DFT results

| formula | space group | case | theory | result |
|---|---|---|---|---|
| La3Mn2N3P2 | I4/mmm | - | HISS | electronic density of states near the Fermi level (within about 0.2 eV) 0.078 states/eV per atom; degree of spin polarisation around E_F -25.89 %; maximum atom-resolved spin moment 2.420 μ_B |
| YSc2SnC | P4/mmm | - | DFT-LDA | electronic density of states near the Fermi level (within about 0.2 eV) 0.502 states/eV per atom |
| V2Pt3 | Immm | (100) in-plane biaxial strain of +1.5% | DFT (PBEsol) | electronic density of states near the Fermi level (within about 0.2 eV) 0.820 states/eV per atom; total energy per atom referenced to zero strain 10.91 meV per atom; direction-averaged in-plane stress σ_ip (positive for tension) 8.169 GPa |
| ZnRhSi2 | P4/nmm | - | HSE06 hybrid DFT | electronic density of states near the Fermi level (within about 0.2 eV) 0.248 states/eV per atom |
| EuMg5Ga2 | Immm | - | DFT (PBEsol) | electronic density of states near the Fermi level (within about 0.2 eV) 0.826 states/eV per atom; degree of spin polarisation around E_F 53.38 %; maximum atom-resolved spin moment 6.564 μ_B |
| Au2AlBO4 | I-4 | on the lattice of Ag2AlBO4 | DFT (PBEsol) | electronic density of states near the Fermi level (within about 0.2 eV) 0.445 states/eV per atom |
| Mo2SnC | R3m | - | vdW-DF3-opt2 | electronic density of states near the Fermi level (within about 0.2 eV) 0.704 states/eV per atom; average v_F 3.944 10⁵ m/s |
| Ti2ZnGa | P4/mmm | (001) in-plane biaxial strain of +3.6% | DFT-LDA | electronic density of states near the Fermi level (within about 0.2 eV) 0.885 states/eV per atom; average v_F 2.370 10⁵ m/s |
| CoRh2Se4 | C2/m | - | DFT (PBEsol) | electronic density of states near the Fermi level (within about 0.2 eV) 0.691 states/eV per atom; degree of spin polarisation around E_F -16.41 %; maximum atom-resolved spin moment 0.564 μ_B |
| Mo2Ni | I4/mcm | on the lattice of Nb2Ni | r2SCAN meta-GGA | electronic density of states near the Fermi level (within about 0.2 eV) 1.038 states/eV per atom |
| Mn4FePtNi4 | P4mm | (001) in-plane biaxial strain of -0.8% | AM05 | electronic density of states near the Fermi level (within about 0.2 eV) 0.873 states/eV per atom; degree of spin polarisation around E_F -33.10 %; maximum atom-resolved spin moment 3.419 μ_B |
| Ta2W2Co | I4/mmm | on the lattice of Ta2W2Ru | r2SCAN meta-GGA | electronic density of states near the Fermi level (within about 0.2 eV) 0.472 states/eV per atom; degree of spin polarisation around E_F 46.10 %; G_H 99.41 GPa; isotropic Young's modulus in the Voigt–Reuss–Hill (VRH) scheme 259.9 GPa; elastic stiffness c11 365.5 GPa; elastic stiffness c12 173.4 GPa |